First-principles data

Task: estimate the rev-vdW-DF2 result for trigonal Ga3In2N6Y in P31m, No. 157 (remark: doubtful: it includes the strain energy of another functional's geometry).
Answer: alloy formation enthalpy from the P3m1 parent compounds InGaN2 and YGaN2 -3.311 meV/atom